## Mg2SnSiN4 (space group I-4), (100) surface, 11.8 Å film
optB88-vdW results
remark: doubtful: it includes the strain energy of another functional's geometry
surface energy γ: 2.9 J/m2

## (0001)-oriented hexagonal TlMo<sub>3</sub>Se<sub>3</sub> surface (space group P6<sub>3</sub>/m), thickness t = 4.5 Å
PBEsol results
surface energy γ: 1.0 J/m2

## CuO (space group P42/mmc), (101) surface, 7.7 Å film
PBE+D3(BJ) results
remark: doubtful: it includes the strain energy of another functional's geometry
surface energy γ: 1.0 J/m2

## (0 1 0)-oriented triclinic Al<sub>4</sub>Mg surface (space group P-1), thickness t = 4.7 Å
PBEsol results
surface energy γ: 1.0 J/m2